tetragonal Al4 Fe1 Mn3 (P4/mmm) (-4.5% uniaxial strain along [001], other dimensions held) was studied in r2SCAN, where its net magnetic moment μ equals 0.8 Bohr magnetons per atom.
cubic C3 Cs1 Mn1 N3 (Fm-3m) (-2.25% uniaxial strain along [111]) was studied in r2SCAN, where its net magnetic moment μ equals 0.1 Bohr magnetons per atom.
Within HSE06, orthorhombic Al1 Cu2 Fe4 Hf4 In3 Rh2 (Fmm2) (+0.5% biaxial strain in the (001) plane) is found to have a net magnetic moment μ of 0.3 Bohr magnetons per atom.
Within HSE06, trigonal Cl6 Ni2 Pb1 (P-31m) is found to have a net magnetic moment μ of 0.4 Bohr magnetons per atom.
tetragonal Cd1 Mn2 Rh3 (P4/mmm) was studied in LDA, where its net magnetic moment μ equals 1.3 Bohr magnetons per atom.
Within PBEsol+SOC, rhombohedral Co1 F6 Sn1 (R-3) is found to have a net magnetic moment μ of 0.4 Bohr magnetons per atom.
Within WC, orthorhombic Ca2 Co2 Cu1 (Immm) is found to have a net magnetic moment μ of 0.3 Bohr magnetons per atom.
Within LDA, Ni2Pt (P-3m1) (on the lattice of Ir2Pt) is found to have a net magnetic moment μ of 0.6 Bohr magnetons per atom.
Within TASK, tetragonal Co1 Fe3 Mn1 (I4mm) is found to have a net magnetic moment μ of 2.6 Bohr magnetons per atom.
Within LDA, trigonal Mg1 Mn1 O6 Te1 (P312) (at 6 GPa) (remark: not the ground state) is found to have a net magnetic moment μ of 0.3 Bohr magnetons per atom.
Within AM05+U, cubic Ba2 Ce1 O6 Pu1 (Fm-3m) is found to have a net magnetic moment μ of 0.4 Bohr magnetons per atom.
Within HSE06, MnAl (Pm-3m) (+0.5% biaxial strain in the (110) plane) is found to have a net magnetic moment μ of 1.8 Bohr magnetons per atom.
Within r2SCAN, rhombohedral Ag2 Cr3 Nb1 S8 (R-3m) (spins up-up-down) is found to have a net magnetic moment μ of 0.2 Bohr magnetons per atom.
cubic Pu4 S3 Se1 (Pm-3m) (+2.4% biaxial strain in the (001) plane) was studied in LDA, where its net magnetic moment μ equals 2.7 Bohr magnetons per atom.
Within rSCAN, tetragonal Eu1 Ge3 Rh1 (I4mm) is found to have a net magnetic moment μ of 1.4 Bohr magnetons per atom.
Within HSE06, LiLa2RuO6 (P21/c) (-1% uniaxial strain along [100]) is found to have a net magnetic moment μ of 0.3 Bohr magnetons per atom.